Na2AlBS4 in P2/c by r²SCAN+rVV10 -> net spin moment 0.00 μ_B/atom
Rb3TbF6 in I4/m by DFT (r2SCAN) (remark: 4f moments left out) -> net spin moment 0.00 μ_B/atom
tetragonal LiKSe in P4/nmm by r²SCAN+rVV10 -> net spin moment 0.00 μ_B/atom
cubic BePd3Sr in Pm-3m by DFT (r2SCAN) -> net spin moment 0.00 μ_B/atom